| Crystal | Space group | Method | Volume [Å³/atom] |
|---|---|---|---|
| CaOsO4 | Cmcm | r2SCAN | 13.0 |